DFT results

DFT-PBEsol gives the (100) surface of NaNiO2 (Pmmn) (8.4 Å film) (remark: doubtful) a surface energy γ of 2.09 J m-2.
PET-OMat-S (machine-learned potential) gives a (10-11)-oriented surface of Nb7Mn6 (R-3m) (8.4 Å thick) a surface energy γ of 2.57 J m-2.
DFT-HSE06 predicts that a (100)-oriented surface of Ag3PSe4 (Pmn2_1) (7.8 Å thick) has a surface energy γ of 0.18 J m-2.
r2SCAN+SOC predicts that a (110)-oriented surface of VRu2Zn (Fm-3m) (4.2 Å thick) (remark: doubtful: it includes the strain energy of another functional's geometry) has a surface energy γ of 2.37 J m-2.
DFT-r2SCAN gives the (100) surface of Sr2Ag2In (C2/c) (10.3 Å film) a surface energy γ of 0.59 J m-2.
HSE12 gives a (10-11)-oriented surface of IrPd2Sn4 (R-3m) (10.8 Å thick) (remark: doubtful: it includes the strain energy of another functional's geometry) a surface energy γ of 0.94 J m-2.
DFT-r2SCAN gives the (010) surface of Au3Sb2 (Pbam) (16.8 Å film) a surface energy γ of 0.45 J m-2.
MACE-MPA-0 (machine-learned potential) predicts that a (110)-oriented surface of MnFe2CoNi2 (P4/mmm) (6.9 Å thick) has a surface energy γ of 2.34 J m-2.